Calculated properties

Q: What does optB86b-vdW give for rhombohedral TiF$_3$?
A: The magnetization M is 0.25 μ_B/atom.

Task: estimate the r²SCAN-L result for CeB4 in P4/mbm.
Answer: magnetization M 0.00 μ_B/atom

Q: What does B3LYP give for perovskite EuMnO$_3$?
A: The magnetization M is 0.40 μ_B/atom.

Q: What does BEEF-vdW give for orthorhombic FeSe$_2$?
A: The magnetization M is 0.00 μ_B/atom.